At the r2SCAN level, cubic Al2NY6 (space group Fm-3m) shows a ΔEf of -0.65 eV/atom.
According to r2SCAN, hexagonal BiPd2 (space group P-62m) has a ΔEf of -0.19 eV/atom.